DFT results

H-covered Si(001)-2×1, strained by −1.5% in its plane, reaction Si2H6(g) + H* → SiH3* + SiH4(g) (exchange with a surface group; the molecule's Si atom gives one of its own H atoms to the leaving group, and takes the surface's) at a surface Si atom, 2.29 nm² cell | transition-state theory on r2SCAN+rVV10 (remark: not checked against measurements) | log10 of the rate of crossing the barrier in s⁻¹ (from the gas at 1 Torr, per free site, 400 °C) -9.4 | log10 of the rate of crossing the barrier in s⁻¹ (from the gas at 1 Torr, per free site, 600 °C) -6.7 | log10 of the rate of crossing the barrier in s⁻¹ (from the gas at 1 Torr, per free site, 800 °C) -4.9 | log10 of the rate of crossing the barrier in s⁻¹ (from the gas at 1 Torr, per free site, 1000 °C) -3.6 | log10 of the rate constant of crossing the barrier in s⁻¹ (from the adsorbed state, 400 °C) -0.9 | log10 of the rate constant of crossing the barrier in s⁻¹ (from the adsorbed state, 600 °C) 2.2
hydroxylated (101) surface of α-cristobalite SiO2 with 4.9 single silanol groups nm⁻², etch step (*CH2)2(*O)SiF + H(g) → (*CH2)(*O)SiF• + *CH3 (H• breaking the Si-C back bond, from the C side; CH2 in place of two of the site's O neighbours), 1.63 nm² cell | transition-state theory on r2SCAN+rVV10 (remark: this method missed its lab check on barriers; semilocal DFT tends to lower or remove radicals' barriers) | log10 of the rate of crossing the barrier in s⁻¹ (from the gas at 1 Torr, per free site, 25 °C) -14.3 | log10 of the rate of crossing the barrier in s⁻¹ (from the gas at 1 Torr, per free site, 250 °C) -6.0 | log10 of the rate of crossing the barrier in s⁻¹ (from the gas at 1 Torr, per free site, 600 °C) -1.5